Calculated properties

formula  system  method  remark  result
amorphous InGaZnO4  O atom (bonded to 2 In and 1 Ga; to 2 In, 1 Ga and 1 Zn without the defect; 1.95 Å from the defect) at an O vacancy (charge +2; the missing O was bonded to 1 In, 1 Ga and 1 Zn; nearest metals In at 2.1 Å, Zn at 2.2 Å, Ga at 2.4 Å, Zn at 2.9 Å and Zn at 3.0 Å)  HSE06 on r2SCAN geometries  such values missed their lab check; a learned potential made the glass  ¹⁷O quadrupolar coupling constant C_Q 6.38 MHz
amorphous In-Ga-Zn oxide (In:Ga:Zn = 4:2:3)  O atom (bonded to 2 In and 1 Ga at 1.84 to 2.12 Å), defect-free, quenched sample 5  HSE06 on r2SCAN geometries  such values missed their lab check; a learned potential made the glass  ¹⁷O quadrupolar coupling constant C_Q 4.98 MHz
non-crystalline In–Ga–Zn oxide with [In]:[Ga]:[Zn] = 1:2:1  O atom (bonded to 2 In and 1 Ga; 2.77 Å from the defect) at an O vacancy holding one H (charge +1; as H on metal; the missing O was bonded to 1 In and 2 Ga; nearest metals Ga at 1.8 Å, In at 1.9 Å, Ga at 2.2 Å, Ga at 3.6 Å and Ga at 3.7 Å)  LAK on r2SCAN geometries  such values missed their lab check; a learned potential made the glass; includes a lasting rearrangement of the glass  ¹⁷O quadrupolar coupling constant C_Q 4.75 MHz
non-crystalline In–Ga–Zn oxide with [In]:[Ga]:[Zn] = 2:1:1  O atom (bonded to 3 In and 1 Ga at 1.88 to 2.39 Å), defect-free, melt-quenched sample 5  r2SCAN with semicore states  such values missed their lab check; a learned potential made the glass; the sign means little, as η is near 1  ¹⁷O quadrupolar coupling constant C_Q -1.40 MHz
amorphous In-Ga-Zn oxide (In:Ga:Zn = 10:1:1)  O atom (bonded to 3 In and 1 Zn at 2.09 to 2.21 Å), defect-free, quenched sample 1  LAK on r2SCAN geometries  such values missed their lab check; a learned potential made the glass  ¹⁷O quadrupolar coupling constant C_Q 1.97 MHz
non-crystalline In–Ga–Zn oxide with [In]:[Ga]:[Zn] = 1:4:1  O atom (bonded to 1 In, 1 Ga and 2 Zn; 3.36 Å from the defect) at an O vacancy holding one H (charge -1; as H on metal; the missing O was bonded to 3 Ga; nearest metals Ga at 1.5 Å, Ga at 1.6 Å, Ga at 2.1 Å, Ga at 2.7 Å and Ga at 3.4 Å)  r²SCAN  such values missed their lab check; a learned potential made the glass; metals trap two of the electrons, and in HSE06 such forms are almost never as stable as charge +1  ¹⁷O quadrupolar coupling constant C_Q -1.98 MHz; asymmetry parameter of the nuclear quadrupole interaction 0.73
amorphous In-Ga-Zn oxide (In:Ga:Zn = 1:3:2)  O atom (bonded to 2 Ga and 2 Zn; 3.97 Å from the defect) at an O vacancy holding one H (charge +1; as H on metal; the missing O was bonded to 1 In, 1 Ga and 2 Zn; nearest metals Ga at 1.7 Å, Zn at 2.1 Å, Zn at 2.3 Å, In at 2.8 Å and Ga at 3.5 Å)  LAK on r2SCAN geometries  such values missed their lab check; a learned potential made the glass  ¹⁷O quadrupolar coupling constant C_Q 1.33 MHz
amorphous In-Ga-Zn oxide (In:Ga:Zn = 1:1:4)  O atom (bonded to 1 Ga and 2 Zn at 1.82 to 1.89 Å), defect-free, quenched sample 4  HSE06 on r2SCAN geometries  such values missed their lab check; a learned potential made the glass  ¹⁷O quadrupolar coupling constant C_Q 4.58 MHz